First-principles data

With GGA-PBEsol, we obtain for NaAgTe (Cmme) a density of 4.676 g/cm³, a mean distance to the nearest neighbour of 2.799 Å, a lattice constant a of 7.795 Å, a lattice constant b of 9.478 Å, a lattice constant c of 4.969 Å and a mean distance from the Te site to its 2 nearest neighbours of 2.622 Å.

With GGA-PBEsol, we obtain for Sr3NbFe2Se9 (P-3m1) a density of 5.572 g/cm³, a mean distance to the nearest neighbour of 2.623 Å, a lattice constant a of 6.940 Å, a lattice constant c of 8.419 Å and a mean distance from the Se site to its 2 nearest neighbours of 2.450 Å.